Calculated properties

Within r2SCAN, trigonal VTi3C2Sb2 in P3m1, trigonal is found to have an enthalpy of formation of -0.68 eV per atom.

Within r2SCAN+rVV10, orthorhombic BiLa4As2 in Cmcm, orthorhombic is found to have an elastic tensor component C44 of 22.5 GPa, an elastic tensor component C55 of 28.5 GPa and an elastic tensor component C66 of 44.0 GPa.

La2CrNi3As4 in P-4m2 was studied in r2SCAN, where its electron occupation of the 5d subshell per lanthanum atom equals 2.2, its electron occupation of the 4f subshell per lanthanum atom equals 0.2, its lanthanum 4f band centre (filled states only, Fermi level at zero) equals -2.01 eV, its electron occupation of the 3d subshell per chromium atom equals 5.0, its chromium 3d band centre (filled states only, Fermi level at zero) equals -2.14 eV and its electron occupation of the 3d subshell per nickel atom equals 8.9.

Within r2SCAN, tetragonal RuWV in P4/nmm, tetragonal is found to have a main component V_zz of the EFG tensor at V of 0.55 ×10²¹ V/m², a η_Q(V) of 0.00, a magnitude of e²qQ/h at the V site of 0.696 MHz, a highest NQR transition frequency for V of 0.149 MHz, a main component V_zz of the EFG tensor at W of 9.23 ×10²¹ V/m² and a η_Q(W) of 0.00.

Within r2SCAN, cubic Li4BH10N3 in I213, cubic is found to have a Pugh's ductility index (B/G) of 1.93, a longitudinal speed of sound of 6.19 km/s, a shear wave velocity of 3.43 km/s, a mean sound velocity v_m of 3.82 km/s, a Debye temperature of 569 K and a minimum lattice thermal conductivity of 1.8 W/m·K.

Within r2SCAN, orthorhombic Sn4Cu4Sc3 in Immm, orthorhombic is found to have a main component V_zz of the EFG tensor at Cu of -1.60 ×10²¹ V/m², a η_Q(Cu) of 0.61, a magnitude of e²qQ/h at the Cu site of 8.51 MHz and a highest NQR transition frequency for Cu of 4.51 MHz.

YbIF in P-62m was studied in r2SCAN+rVV10, where its main component V_zz of the EFG tensor at I equals -24.1 ×10²¹ V/m², its η_Q(I) equals 0.44, its magnitude of e²qQ/h at the I site equals 400 MHz, its highest NQR transition frequency for I equals 116 MHz, its main component V_zz of the EFG tensor at F equals 2.44 ×10²¹ V/m² and its η_Q(F) equals 0.60.

orthorhombic IrZr in Pnma, orthorhombic was studied in r2SCAN, where its elastic tensor component C11 equals 199 GPa, its elastic tensor component C12 equals 153 GPa, its elastic tensor component C13 equals 161 GPa, its elastic tensor component C22 equals 298 GPa, its elastic tensor component C23 equals 175 GPa and its elastic tensor component C33 equals 249 GPa.